First-principles data

SiC (P63mc), Pb on Si's site at the quadruple Shockley stacking fault (4,4) on (0001), 4H polytype, Zhdanov numbers counted towards the Si face, charge 0, relative to its hexagonal site in the bulk / PBEsol on rescaled r2SCAN geometries (VASP) (remark: not checked against measurements) / site energy E_site in hexagonal (ABA) stacking at a distance of 0.9 Å from the central plane of the fault in the anion-face direction: -0.008 eV / segregation energy in a cubic-stacked layer 1.6 Å from the fault centre towards the cation face: 0.081 eV
GaAs (F-43m), interstitial Li at the antiphase boundary on (110), after sliding sideways from the ideal structure, charge +1, relative to its lowest site in the bulk / HSE06 on r2SCAN geometries (VASP) (remark: not checked against measurements) / E_site at d = 1.0 Å from the fault center (neighbors: 1 Ga, 3 As): 0.045 eV / site energy at 5.0 Å from the fault center with 4 As neighbors: -0.013 eV
elemental silicon (Fd3̄m), Si-site C at the (111) ESF, charge state 0, relative to its bulk site / PBEsol on rescaled r2SCAN geometries (VASP) (remark: not checked against measurements) / E_site at d = 1.2 Å from the fault center (cubic layer): 0.019 eV / site energy at 2.0 Å from the fault center (hexagonal stacking): 0.036 eV / E_site at d = 5.1 Å from the fault center (cubic layer): 0.000 eV
germanium (Fd3̄m), Ge-site Bi at the (111) ESF, charge state +1, relative to its bulk site / HSE06 on r2SCAN geometries (VASP) (remark: not checked against measurements) / E_site at d = 1.2 Å from the fault center (cubic layer): -0.012 eV / site energy at 2.0 Å from the fault center (hexagonal stacking): -0.065 eV
gallium monophosphide (F4̄3m), As_P at the ISF on the (111) plane, charge state 0, relative to its bulk site / HSE06 on r2SCAN geometries (VASP) (remark: not checked against measurements) / site energy E_site in hexagonal (ABA) stacking at a distance of 0.4 Å from the central plane of the fault in the anion-face direction: -0.009 eV / E_site at d = 2.8 Å from the fault center (cation-face side, hexagonal layer): -0.008 eV